Within LAK on r2SCAN geometries, interstitial H (charge 0; as H on metal; nearest metals Zn at 1.7 Å, Ga at 2.2 Å, Ga at 2.7 Å, In at 2.9 Å and Zn at 3.2 Å) in amorphous InGaZnO4 (cooled at 3 K/ps) (remark: not checked against measurements; a learned potential made the glass; this form is never the stable one in HSE06) is found to have a standard deviation of the full EPR spectrum due to In, Ga and H hyperfine splittings of 15.8 mT, a second-moment width √M2 of the full In, Ga and H ESR hyperfine envelope omitting the nucleus with the largest share of M2 of 6.5 mT and a PR_spin (fraction of cell, ≈170 atoms) of 0.035.